formula, symmetry, system, functional, remark, result
HfTa2N, P4/nmm, "(100) surface, 4.9 Å film", r2SCAN, -, mean distance to the nearest neighbour 2.237 Å; distance between the film's outermost nuclei 3.124 Å; shortest distance between two atoms 1.976 Å
Sr2MgV2O8, #166, -, r2SCAN, doubtful: the cell and its end members may not have kept one structure, energy of mixing from Sr3V2O8 and Mg3V2O8 in the R-3m structure 106.6 meV/atom
In2Ag12AlGa, #139, -, PBEsol, -, density of states within about 0.4 eV of the Fermi level 0.295 states/eV per atom; energy of mixing from InAg6Al and InAg6Ga in the P4/mmm structure 0.849 meV/atom
Cu2Ni3Pd2, Cm, -, r2SCAN, -, mean distance from Pd to its 12 nearest neighbours 2.606 Å; mean distance from Ni to its 12 nearest neighbours 2.579 Å
Ruddlesden-Popper Ba2ZrO4, -, "Pb_Zr, 1 of 5 replaced", SevenNet-l3i5 (machine-learned potential), -, substitution energy 7.46 eV
Ti9In3O2, #164, "neutral In_Ti (13-fold site), 28-atom supercell", PBEsol, -, density of states within about 0.4 eV of the Fermi level 0.995 states/eV per atom
Mg2Pb2S3Se, #6, -, HISS, -, theoretical widest gap near the Fermi level 1.483 eV; theoretical gap between filled and empty levels 1.483 eV
Mn4Co2SiGe, #115, -, PBEsol, -, net moment 0.75 μB per atom
Y2FeNiGe4, #38, -, r2SCAN, -, energy of formation -0.57 eV per atom
Sn3Se2S4, Cm, -, MACE-MPA-0+D3(BJ) (machine-learned potential), -, energy of formation -0.50 eV per atom
SbS2, #12, "two-dimensional structure, 4-layer", optB88-vdW, -, electron affinity 3.94 eV
PbAt2, R-3m, -, LAK, -, hole mass (harmonic mean over directions) 0.554 m_e